Calculated properties

Crystal	Space group	Case	Method	Remark	Result	experiment
Mg$_2$CdCaSe$_4$	Cm, No. 8	+1% biaxial strain in the (001) plane	SevenNet-l3i5 (machine-learned potential)	-	volume 30 Å³/atom	-
W$_2$Mo$_2$S$_5$Se$_3$	-	2D sheet, +3.6% uniaxial strain in its plane, at right angles to a shortest lattice vector, other dimensions held	HSE06@PBE	doubtful	electron affinity 3.6 eV	-
AsSbSeTe$_2$	-	2D sheet, on the lattice of ScSbSeTe2	HSEsol	doubtful: the step to a band edge, which was taken from another method's bands, may not hold here	calculated smallest direct gap 0.914 eV	-
TaCo$_3$	R$\bar{3}$m, No. 166	+2.4% biaxial strain in the (0001) plane	PBEsol	-	density of states within about 0.4 eV of the Fermi level 1.143 states/eV per atom; energy relative to the unstrained cell 21.05 meV/atom; mean in-plane stress, positive in tension 11.63 GPa	-
H$_4$MnO$_2$BrCl	Cm, No. 8	+1.5% uniaxial strain along [010], other dimensions held	HSE06	-	calculated band gap 4.6 eV	-
PtNi3Si4	Cmc21	-1.6% uniaxial strain along [010]	PBE	-	density of states within about 0.4 eV of the Fermi level 0.285 states/eV per atom; energy relative to the unstrained cell 1.889 meV/atom; uniaxial stress, positive in tension -2.643 GPa	-
tetragonal barium titanate	P4mm, No. 99	-0.75% biaxial strain in the (100) plane	GW (G₀W₀@PBE)	-	calculated smallest direct gap 3.583 eV	unstrained BaTiO3 (tetragonal, P4mm): smallest direct gap 3.05 eV (single crystal, 298 K, from k^2 extrapolation, optical absorption edge)
HInO$_2$	Pmn2$_1$, No. 31	-2.4% biaxial strain in the (001) plane	PBEsol	-	mean electron mass 0.23 m_e	-